Calculated properties

Within DFT (r2SCAN), an In atom (bonded to 5 O; 3.86 Å from the defect) at an O vacancy holding one H (charge +1; as H on metal; the missing O was bonded to 4 In; nearest metals In at 2.2 Å, In at 2.3 Å, In at 2.3 Å, In at 2.6 Å and In at 3.9 Å) in a-In2O3 (remark: not checked against measurements; a learned potential made the glass; without the cell's charged background, about 0.2 eV higher per unit of positive charge; with the core hole its sign may differ) is found to have an initial-state ΔBE(In 1s) vs. the In mean in the defect-free film of 0.18 eV and an initial-state In 1s core-level binding energy shift relative to the same atom in the defect-free structure of 0.07 eV.

An In atom (bonded to 5 O; 3.83 Å from the defect) at interstitial H (charge +1; as a hydroxyl; nearest metals In at 2.8 Å, In at 2.9 Å, In at 2.9 Å, In at 3.0 Å and In at 3.0 Å) in amorphous mixed oxide of indium, gallium and zinc in the atomic proportions 10:1:1 was studied in DFT (r2SCAN) (remark: not checked against measurements; a learned potential made the glass; includes a lasting rearrangement of the glass; without the cell's charged background, about 0.2 eV higher per unit of positive charge; with the core hole its sign may differ), where its initial-state ΔBE(In 1s) vs. the In mean in the defect-free film equals -0.17 eV and its initial-state In 1s core-level binding energy shift relative to the same atom in the defect-free structure equals -0.01 eV.

An In atom (bonded to 6 O; 3.19 Å from the defect) at an O vacancy holding one H (charge +1; as H on metal; the missing O was bonded to 1 In and 2 Ga; nearest metals Ga at 1.9 Å, In at 2.3 Å, Ga at 2.5 Å, Ga at 2.8 Å and Ga at 3.5 Å) in a-InGaO (In:Ga = 1:2) was studied in DFT (r2SCAN) (remark: not checked against measurements; a learned potential made the glass; without the cell's charged background, about 0.2 eV higher per unit of positive charge; with the core hole its sign may differ), where its initial-state ΔBE(In 1s) vs. the In mean in the defect-free film equals 0.02 eV and its initial-state In 1s core-level binding energy shift relative to the same atom in the defect-free structure equals 0.04 eV.

An In atom (with a share of the trapped electrons; neighbours O at 2.10, 2.10 and 2.38 Å; nearest metal Zn at 2.64 Å; 1.61 Å from the defect) at an O vacancy (charge 0; the missing O was bonded to 2 In and 2 Zn; nearest metals In at 1.6 Å, Zn at 1.8 Å, In at 2.3 Å, Zn at 2.5 Å and Zn at 3.4 Å) in amorphous mixed oxide of indium, gallium and zinc in the atomic proportions 2:1:3 was studied in DFT (r2SCAN) (remark: not checked against measurements; a learned potential made the glass; with the core hole its sign may differ), where its initial-state ΔBE(In 1s) vs. the In mean in the defect-free film equals 0.34 eV and its initial-state In 1s core-level binding energy shift relative to the same atom in the defect-free structure equals 0.07 eV.